{"formula": "CH2CH(CH2)O on the (110) surface of molybdenum", "xc": "optB88-vdW//rev-vdW-DF2", "remark": "the same calculation in rev-vdW-DF2 missed its lab check", "formation energy relative to CH4(g), H2O(g) and H2(g) [eV]": 1.23}
{"formula": "H interstitial close to the Si(110)/SiO2 interface", "case": "0.0 Å into the Si from interface 2, bonded to 1 O at charge +1, bonded to 1 Si at charge -1, Fermi level at the VBM of Si, against H2 molecules", "xc": "HISS", "remark": "one site in one model; its depth differs with its charge; not checked against measurements", "defect formation energy E_f for q = +1 [eV]": 0.16}
{"formula": "cyclic CCH(O)CH2CH2CCHCH2CH2 adsorbed on the Rh(211) surface", "xc": "optB88-vdW//rev-vdW-DF2", "remark": "the same calculation in rev-vdW-DF2 missed its lab check", "formation energy relative to H2O(g), CH4(g) and H2(g) [eV]": 6.93}
{"formula": "an O vacancy near the interface of SiO2 on 4H-SiC(11-20)", "case": "0.6 Å into the amorphous SiO2 from interface 1, at a site bonded to 2 Si, Fermi level at the VBM of 4H-SiC, against O2 molecules", "xc": "HSE06", "remark": "one site in one model; not checked against measurements", "defect formation energy E_f for q = +2 [eV]": 4.65, "defect formation energy E_f for q = +1 [eV]": 4.65, "defect formation energy E_f for q = 0 [eV]": 4.78}
{"formula": "[CH3][N]1[Si]2[N]([CH3])[C]12[CH3] adsorbed on Co(0001)", "xc": "r2SCAN+rVV10//rev-vdW-DF2", "remark": "the same calculation in rev-vdW-DF2 missed its lab check", "reaction energy of formation from gaseous CH4, NH3, SiH4 and H2 [eV]": 2.92}
{"formula": "CH2C(C)CC on the (0001) surface of ruthenium", "xc": "RPBE//rev-vdW-DF2", "remark": "the same calculation in rev-vdW-DF2 missed its lab check", "E_f (vs. CH4(g), H2(g)) [eV]": 7.50}
{"formula": "CH3NC(CH2)NCH3 on Si-terminated NiSi2(111)", "xc": "RPBE//rev-vdW-DF2", "remark": "the same calculation in rev-vdW-DF2 missed its lab check", "formation energy relative to CH4(g), NH3(g) and H2(g) [eV]": 5.56}
{"formula": "CCCCC adsorbate on the Al/Ni-terminated NiAl(110) facet", "xc": "optB88-vdW//rev-vdW-DF2", "remark": "the same calculation in rev-vdW-DF2 missed its lab check", "E_f (vs. CH4(g), H2(g)) [eV]": 9.70}
{"formula": "O_i in a-In-Ga-O (In:Ga = 2:1)", "case": "at a site where it rests at charge 0 as a peroxide ion, with O bonded to Ga at 1.96 Å, Ga at 2.23 Å, and O bonded to Ga at 1.96 Å, In at 2.28 Å, Fermi level at the conduction band minimum, against ½O2", "xc": "HSE06", "remark": "a learned potential made the glass; not checked against measurements, and a related check on crystals missed; one site in one model", "E^f (q = 0) [eV]": 1.22, "E^f (q = -2) [eV]": -0.25}
{"formula": "Ta(NH2)Cl2 adsorbed on the nitrogen-terminated (10-11) face of epsilon-phase TaN", "xc": "optB88-vdW//rev-vdW-DF2", "remark": "the same calculation in rev-vdW-DF2 missed its lab check", "ΔE_form (ref. Ta(s), HCl(g), NH3(g), H2(g)) [eV]": -5.48}
{"formula": "F_i in a-Ga-Zn-O (Ga:Zn = 5:1)", "case": "at a site where it rests at charge -1 as a fluoride ion, with F bonded to Ga at 1.98 Å, Ga at 2.06 Å, Fermi level at the conduction band minimum, against ½F2", "xc": "HSE06", "remark": "a learned potential made the glass; not checked against measurements; one site in one model", "E^f (q = -1) [eV]": -3.28}
{"formula": "CF3C(O)O on the (111) surface of iridium", "xc": "RPBE//rev-vdW-DF2", "remark": "the same calculation in rev-vdW-DF2 missed its lab check", "reaction energy of formation from gaseous H2O, CH4, HF and H2 [eV]": 5.25}
{"formula": "CH3C(CH2)(CH3)N adsorbed on Si-terminated TaSi2(10-12)", "xc": "rev-vdW-DF2", "remark": "this method missed its lab check", "formation energy relative to CH4(g), NH3(g) and H2(g) [eV]": 1.55}
{"formula": "Mo(CH3C(CH2)(CH3)N)((CH3)3CN)(N(CH3)2)2 adsorbed on Si-terminated Mo3Si(110)", "xc": "r2SCAN+rVV10//rev-vdW-DF2", "remark": "the same calculation in rev-vdW-DF2 missed its lab check", "ΔE_form (ref. Mo(s), CH4(g), NH3(g), H2(g)) [eV]": 8.60}
{"formula": "Al(C2H5)3Br adsorbate on the Al/Sc-terminated Al3Sc(111) facet", "xc": "rev-vdW-DF2", "remark": "this method missed its lab check", "ΔE_form (ref. Al(s), HBr(g), CH4(g), H2(g)) [eV]": 1.58}
{"formula": "interstitial hydrogen near the interface between amorphous HfO2 and the underlying amorphous InGa3Zn2O8", "case": "6.0 Å into the amorphous HfO2 from interface 2, bonded to 1 O at charge +1, bonded to 2 Hf at charge -1, Fermi level at the VBM of amorphous InGa3Zn2O8, against H2 molecules", "xc": "HSE06", "remark": "one site in one model; not checked against measurements", "defect formation energy E_f for q = 0 [eV]": 2.32, "defect formation energy E_f for q = -1 [eV]": 4.05}
{"formula": "CH3N(C)CH2 on Ni-terminated δ-Ni2Si(100), indexed with b < a < c", "xc": "rev-vdW-DF2", "remark": "this method missed its lab check", "formation energy relative to CH4(g), NH3(g) and H2(g) [eV]": 3.88}
{"formula": "CH2C(CH2)NCHCH adsorbate on a Ni/Si-terminated NiSi(010) slab (bulk axes b < a < c)", "xc": "RPBE//rev-vdW-DF2", "remark": "the same calculation in rev-vdW-DF2 missed its lab check", "formation energy relative to CH4(g), NH3(g) and H2(g) [eV]": 6.24}
{"formula": "nitrogen substituting for oxygen in amorphous InGaZnO4 generated with a cooling rate of 3 K/ps", "case": "at an O site originally bonded to Ga at 1.85 Å, Zn at 1.96 Å, In at 2.16 Å, In at 2.38 Å, Fermi level at the conduction band minimum, against ½N2 and ½O2", "xc": "DD-PBE0", "remark": "a learned potential made the glass; not checked against measurements, and a related check on crystals missed; a single hole may be bound too weakly; one site in one model", "E^f (q = 0) [eV]": 5.09}
{"formula": "F on O's site in amorphous In-Ga-Zn oxide (In:Ga:Zn = 1:1:4)", "case": "at an O site originally bonded to Ga at 1.84 Å, Zn at 1.92 Å, In at 2.17 Å, Fermi level at the conduction band minimum, against ½F2 and ½O2", "xc": "HSE06", "remark": "a learned potential made the glass; not checked against measurements; one site in one model", "E^f (q = +1) [eV]": -1.13, "E^f (q = -1) [eV]": 0.10}
{"formula": "substitutional N on the O site in amorphous Ga-Zn-O (Ga:Zn = 2:1)", "case": "at an O site originally bonded to Ga at 1.85 Å, Ga at 1.90 Å, Ga at 1.90 Å, Fermi level at the conduction band minimum, against ½N2 and ½O2", "xc": "HISS", "remark": "a learned potential made the glass; not checked against measurements, and a related check on crystals missed; a single hole may be bound too weakly; one site in one model", "E^f (q = 0) [eV]": 4.55}
{"formula": "Rh(C2H4)(CO)2 adsorbate on the Al/Rh-terminated RhAl(110) facet", "xc": "RPBE//rev-vdW-DF2", "remark": "the same calculation in rev-vdW-DF2 missed its lab check", "ΔE_form (ref. Rh(s), CH4(g), H2O(g), H2(g)) [eV]": 4.90}
{"formula": "an interstitial O2 molecule in amorphous Ga-Zn oxide (Ga:Zn = 1:5)", "case": "mean over sites beside voids, Fermi level at the conduction band minimum, against O2 gas", "xc": "HSE06", "remark": "a learned potential made the glass; not checked against measurements, and a related check on crystals missed; without dispersion", "E^f (q = 0) [eV]": 0.88, "E^f (q = -1) [eV]": -0.08, "E^f (q = -2) [eV]": -0.76}
{"formula": "interstitial oxygen in amorphous indium gallium zinc oxide (In:Ga:Zn = 2:1:1)", "case": "mean over sites, Fermi level at the conduction band minimum, against ½O2", "xc": "HSE06 (relaxed in HSE06)", "remark": "a learned potential made the glass; not checked against measurements, and a related check on crystals missed", "E^f (q = 0) [eV]": 0.91, "E^f (q = -1) [eV]": 0.39, "E^f (q = -2) [eV]": -0.89}